Calculated properties

1. silicon (amorphous, hydrogenated, 10 at.% H, cell formula H12Si108), reaction Si-Si + HBr → Si-Br + H-Si of one molecule with one Si-Si bond, Si bonded to 4 Si is attacked and Si bonded to 4 Si leaves, its back bonds at 89°, 111° and 134° to the one 2.33 Å bond chosen for a low TS: PBE0-D3(BJ) on r²SCAN+rVV10 geometries (remark: barely checked against measurements; a learned potential made the glass; other bonds change too; some cells of the glass have a lower form; probably about 0.2 eV too low, to judge by coupled cluster on molecules; the attacked bond doesn't fully break) E(TS) − E(free molecule) − E(empty glass) -0.13 eV
2. beta-Si3N4 [P63/m], Os on Si's site, charge +2, spin 1, about Cs symmetry, nucleus: Os with 4 N at 1.81 to 1.89 Å, part of the defect and with the most spin: PBEsol on HSE06 geometries (remark: the ground state is unsure) Voronoi spin population of the atom 0.920 electrons
3. AlN, strontium substituting for aluminum (Sr_Al), charge 0, spin 1/2, about Cs symmetry, nucleus: Al with 4 N at 1.85 to 1.90 Å, 1.9 Å from the atom with the most spin, mean of 2 alike: HSE06 Voronoi spin population of the atom -0.005 electrons, N_s↑ − N_s↓ in the atom's PAW sphere -0.003 electrons, PAW-sphere p spin population of the atom -0.006 electrons, d-projected spin magnetization within the atom's PAW sphere 0.003 electrons
4. clean Mo(110), band of the C-C stretch of CH bonded to two C and Ru (the lower in wavenumber of 2 such; one mode per cell) at the reacting site after the step RuCp2 → Ru(C5H5)* + C5H5*, cell covering 1.1 square nanometres: r²SCAN+rVV10 (remark: not checked against measurements; the product may have lower forms) out-of-plane IR intensity per cell 2.3 km/mol
5. gas-phase protolysis MoH2Cp2 + HBr → MoHCp2Br + H2: ωB97X-D3(BJ) length of the reacting Mo–H bond in the first reactant 1.67 Å, Mayer bond order (MBO) of the reactive Mo–H bond in the first reactant 0.84, q(Mo) (Hirshfeld, reactant 1) 0.35 e, H–Br bond length (reacting bond, second reactant) 1.42 Å, Mayer bond order of the reacting H-Br bond in the second reactant 0.99
6. post-reaction complex of the ligand exchange Nb(C2H5)F4 + Zn(C2H5)2 → Nb(C2H5)2F3 + Zn(C2H5)F in the gas phase, total electron spin 0: ωB97M-V//ωB97X-D3(BJ) (remark: not checked against measurements) H_rel (298 K, separated reactants as zero) -45.6 kJ/mol
7. CHC(O)CCHO* → CHCC(CH)O* + O* on Ir(100): RPBE//rev-vdW-DF2 (remark: not checked against measurements) reaction energy with each species adsorbed separately 0.13 eV
8. monoclinic ZrO2 [P21/c], La on Zr's site next to Ti on Zr's site, charge -2, spin 1/2, about C1 symmetry, nucleus: Zr with 7 O at 2.06 to 2.23 Å, 3.27 Å from the atom with the most spin: HSE06 (remark: hardly checked against measurements for such a metal; the isotropic part lacks core polarization) ⁹¹Zr dipolar hyperfine term T (A∥ = a_iso + 2T) -0.33 MHz
9. amorphous InGaO_x (In/Ga = 1/5), O atom (bonded to 2 In and 1 Ga at 1.81 to 2.11 Å), undefected host, quenched structure no. 6: r²SCAN with semicore states (remark: such values missed their lab check; a learned potential made the glass) ¹⁷O quadrupolar coupling constant C_Q 5.23 MHz
10. (101)-oriented alpha-cristobalite SiO2 with 4.9 Q3 Si-OH surface sites per nm², band of the symmetric Si-Cl stretch of Cl bonded to Si (one mode per cell) at the reacting site after the step O-H* + Si(nPr)Cl3 → O-SiCl3* + C3H8, cell covering 1.6 square nanometres: r²SCAN+rVV10 (remark: the product may have lower forms) average length of the bonds undergoing the stretching vibration 2.025 Å, Cartesian harmonic force constant k coupling the two atoms along their bond 15.8 eV/Å²
11. Ge-H bond oxidation by H2O2 with HF in aqueous solution, GeH2(SiH3)-H cluster model of SiGe, 3 extra explicit H2O, preassociated etchant at 1 mol/L, concerted oxidation: ωB97M-V/SMD//B3LYP-D4 (remark: this method missed its lab check; B3LYP-D4 and ωB97M-V disagree, so the saddle may be misplaced; probably too high, as this functional overestimates saddles with a long O-O bond; ωB97M-V's barriers for Ge and SiGe are far above those from measured etch rates) activation free energy at 25 °C (largest rise from the reactants or any earlier minimum) 152.7 kJ/mol, log10 of the reaction rate per bond in 1/s from the Eyring equation at 25 °C with the preassociated etchant complex at 1 M -14.0
12. Zr-doped wurtzite ZnO with Zr on 2.08% of cation sites and charge-compensating vacancies on 2.08% of cation sites, fully relaxed, single Zn46ZrO48 SQS, single domain: r2SCAN (remark: not checked against measurements) e33 1.38 C/m2, e31 -0.59 C/m2, e15 -0.46 C/m2, effective e31 of a clamped film -1.32 C/m2
13. PtF6···CH3CH(CH3)OH reactant complex on the gas-phase protonolysis pathway to Pt(CH3CH(CH3)O)F5 + HF, spin multiplicity 3: PW6B95-D3(BJ)//ωB97X-D3(BJ) (remark: not checked against measurements; strong spin-orbit coupling is left out) H_rel (298 K, separated reactants as zero) -155.2 kJ/mol
14. ZrSiO4 [I41/amd, tetragonal], oxygen–silicon divacancy (V_O–V_Si), charge -1, spin 1/2, about C1 symmetry, nucleus: O with 2 Zr at 2.07 to 2.15 Å and 1 O at 2.23 Å, with the most spin: HSE06 (remark: this charge is never the stable one) oxygen-17 hyperfine interaction tensor eigenvalue closest to zero 70.5 MHz, intermediate-magnitude principal value of the ¹⁷O hyperfine tensor 72.5 MHz, ¹⁷O HFC principal value A_ii (greatest in magnitude) -318 MHz, A_iso^core(¹⁷O) 112 MHz
15. amorphous Ga-Zn oxide (Ga:Zn = 2:1), Zn atom (neighbours O at 1.93, 1.96, 2.00 and 2.02 Å; nearest metal Ga at 3.18 Å; 4.7 Å from the defect) at an O vacancy holding one H (charge 0; as H on metal; the missing O was bonded to 2 Ga and 1 Zn; nearest metals Zn at 1.7 Å, Ga at 2.1 Å, Ga at 2.5 Å, Ga at 3.0 Å and Ga at 3.2 Å): LAK on r²SCAN geometries (remark: not checked against measurements; a learned potential made the glass; it may ionize in a larger cell; the isotropic part lacks core polarization; this form is never the stable one in HSE06) ⁶⁷Zn Fermi contact coupling constant 11.6 MHz, ⁶⁷Zn HFC tensor principal value of least magnitude 11.1 MHz, ⁶⁷Zn hyperfine principal value (intermediate in magnitude) 11.2 MHz, ⁶⁷Zn hyperfine principal value (largest in magnitude) 12.4 MHz
16. Ge, nitrogen–tin defect pair (N_Ge–Sn_Ge), C_3v configuration in the +1 charge state, lattice constants fixed at measured values: RPBE mean N–Ge distance over 3 neighbors of the defect N atom in a 64-site cell with one k-point 2.107 Å
17. amorphous In-Ga-Zn-O (In:Ga:Zn = 3:1:1), O atom (bonded to 2 In and 2 Zn at 1.93 to 2.16 Å), undefected host, quenched structure no. 8: LAK on r²SCAN geometries (remark: such values missed their lab check; a learned potential made the glass) ¹⁷O quadrupolar coupling constant C_Q 2.13 MHz
18. a-InGaZnO4 model prepared by cooling at 3 K/ps, Ga atom (bonded to 4 O; 3.71 Å from the defect) at an O vacancy with one H 2.1 Å away (charge -1; as H on metal; the missing O was bonded to 2 In, 1 Ga and 1 Zn; the metals nearest to the vacant site are In at 1.3 Å, In at 2.1 Å, Ga at 2.3 Å, Zn at 2.7 Å and Ga at 3.4 Å): r2SCAN (remark: such values missed their lab check; a learned potential made the glass; metals trap two of the electrons, and in HSE06 such forms are almost never as stable as charge +1) ⁷¹Ga QCC (C_Q) 23.3 MHz, electric-field-gradient (EFG) asymmetry η 0.03
19. gas-phase protolysis Sc(Me-amd)3 + H2O2 → Sc(Me-amd)2(OOH) + HMe-amd, HMe-amd: N,N'-dimethylacetamidine, Me-amd: N,N'-dimethylacetamidinate: transition-state theory with Eckart tunneling on r²SCAN-D4//ωB97X-D3(BJ) (remark: the same calculation in ωB97M-V missed its lab check on rates; overstated, as the saddle lies below the reactants) log₁₀ of the second-order rate constant (cm³ molecule⁻¹ s⁻¹) in the infinite-pressure limit at 100 °C -9.4, log₁₀ of the second-order rate constant (cm³ molecule⁻¹ s⁻¹) in the infinite-pressure limit at 200 °C -9.4, log₁₀ of the second-order rate constant (cm³ molecule⁻¹ s⁻¹) in the infinite-pressure limit at 300 °C -9.7, log₁₀ of the second-order rate constant (cm³ molecule⁻¹ s⁻¹) in the infinite-pressure limit at 400 °C -10.4
20. Ti in place of W at the coincidence heterointerface of tetragonal WSi2(110) and Si-terminated zinc-blende (3C) SiC(111), one solute atom per 0.71 nm², with SiC strained -1.7% and -2.5% to fit a 4:9 surface-cell match at 0.2° rotation: PBEsol (remark: the same calculation in r2SCAN missed its lab check; an idealized interface, with no sites tried inside the SiC) free-surface minus interface segregation energy per solute atom (Rice-Wang, negative = embrittling), with the solute on the WSi2 fracture surface -0.24 eV
21. a shorted capacitor of wurtzite Al0.67Sc0.33N (0001) between Mo(110) electrodes, 8 cation planes thick, ordered alloy with zigzag chains of the rarer cation, bcc Mo strained to fit the film, abrupt single-domain model, with Sc in place of all the outermost cations at its top interface, polarized toward the top interface, at the interface that the polarization points away from: r²SCAN+rVV10 (remark: not checked against measurements) interfacial N–Mo contact density (N in the film, Mo in the electrode) 20.5 per nm², closest N(film)···Mo(electrode) contact 2.06 Å, average contact length d_avg from nitrogen in the film to molybdenum in the electrode 2.34 Å, interfacial Al–Mo contact density (Al in the film, Mo in the electrode) 13.3 per nm², closest Al(film)···Mo(electrode) contact 2.67 Å, average contact length d_avg from aluminum in the film to molybdenum in the electrode 2.92 Å
22. amorphous InZnO_x (In/Zn = 5/1), In atom (bonded to 5 O; 3.33 Å from the defect) at interstitial H (charge +1; as a hydroxyl; nearest metals In at 2.5 Å, In at 2.6 Å, In at 2.7 Å, In at 2.8 Å and Zn at 2.9 Å): r2SCAN (remark: such values missed their lab check, which had only other elements; a learned potential made the glass) ¹¹⁵In NQCC (C_Q) 119 MHz, electric-field-gradient (EFG) asymmetry η 0.81
23. amorphous In-Ga-Zn-O (In:Ga:Zn = 1:2:1), O atom (bonded to 1 In, 1 Ga and 2 Zn at 1.96 to 2.20 Å), undefected host, quenched structure no. 8: r²SCAN with semicore states (remark: such values missed their lab check; a learned potential made the glass; the sign means little, as η is near 1) ¹⁷O quadrupolar coupling constant C_Q 2.38 MHz
24. clean Ti(0001), ordered monolayer of the carboxylic acid C13H26O2 (R-COOH → RCOO* + ½ H2, R = dodecyl), areal density 3.85 nm⁻², 2-molecule supercell: optB88-vdW on rev-vdW-DF2 geometries (remark: not checked against measurements; r2SCAN+rVV10's magnetism here may be an artefact; a carboxylate has bent over, and binds through its carbon too; without spin, though the layer may be magnetic) average reaction energy per adsorbate (uncoated surface and gas as reference, negative = favourable) -6.35 eV
25. SiF4 adsorbed on Si-terminated IrSi(011) (axes b < a < c) precovered with 5.1 Cl per nm², 1.57 nm² cell: optB88-vdW//rev-vdW-DF2 (remark: the same calculation in rev-vdW-DF2 missed its lab check on clean surfaces) chemisorption or physisorption energy (negative if bound) -0.31 eV, change in adsorption energy relative to the clean surface (positive = weaker binding) 0.00 eV
26. surface-fluorinated monoclinic HfO2(001) bearing 7.6 bridging fluorine atoms per square nanometer, surface O atom (bonded to 2 Hf, and to B of the adsorbate; 0.1 Å below the adsorbate-free surface's top heavy atom) beside intact adsorbed BCl3, adsorbate coverage of 0.95 per nm²: HSE06 ΔSCF on r²SCAN+rVV10 geometries (remark: its lab check passed, but had no case like this; one of several forms of this termination; the surface is metastable, as it has a lower form; partly dissociated, with a bond stretched by over 18%) binding energy E_b of the oxygen 1s level with respect to the vacuum level of the surface without adsorbates (calibrated to one measured line) 537.24 eV, O 1s binding energy shift relative to the substrate peak 0.76 eV
27. bare Ru(10-10), ordered monolayer of the thiol C12H26S (R-SH → RS* + ½ H2, R = dodecyl), 3.49 molecules per nm², 2 per cell: rev-vdW-DF2 gauche defect count of the molecular tails 0 per cell, average number of bonds formed with the substrate 2.5 per molecule, average S(molecule)–Ru(surface) bond distance 2.33 Å
28. the gas-phase ligand exchange In(C2H5)(CH3)2 + Zn(C2H5)2 → In(C2H5)2(CH3) + Zn(C2H5)(CH3): PW6B95-D3(BJ) on a saddle from the learned potential OrbMol-v2 (remark: not checked against measurements; DFT didn't confirm this saddle) electronic energy of the singlet transition state relative to the separated reactants -28.0 kJ/mol
29. Mn-doped wurtzite ZnO with Mn on 4.17% of cation sites, zero pressure, one Zn46Mn2O48 SQS: HSE06 (remark: not checked against measurements) a 3.255 Å, unit-cell dimension along the c axis 5.228 Å
30. amorphous In-Zn oxide (In:Zn = 1:2), O atom (bonded to 1 In and 3 Zn; 3.08 Å from the defect) at interstitial H (charge -1; as H on metal; nearest metals Zn at 1.8 Å, In at 1.9 Å, In at 2.3 Å, Zn at 2.8 Å and Zn at 3.2 Å): r2SCAN (remark: such values missed their lab check; a learned potential made the glass; usually not the lowest form at this charge; includes a lasting rearrangement of the glass) ¹⁷O quadrupolar coupling constant C_Q -1.62 MHz, electric-field-gradient (EFG) asymmetry η 0.60
31. addition reaction MoOF4 + N2H4 → Mo(NH2NH)(OH)F4 in the gas phase: ωB97M-V//ωB97X-D3(BJ) (remark: not checked against measurements) 298 K reaction enthalpy -10.3 kJ/mol, reaction free energy ΔG at 100 °C and 1 bar 53.8 kJ/mol, reaction free energy ΔG at 200 °C and 1 bar 70.7 kJ/mol, reaction free energy ΔG at 300 °C and 1 bar 87.2 kJ/mol, reaction free energy ΔG at 400 °C and 1 bar 103.4 kJ/mol
32. clean Al(111), intact adsorbed WF6, adsorbate coverage of 0.91 per nm²: r²SCAN on r²SCAN+rVV10 geometries (remark: partly dissociated, with a bond stretched by over 18%; at best metastable, as a reacted form is lower) WF after adsorption 5.14 eV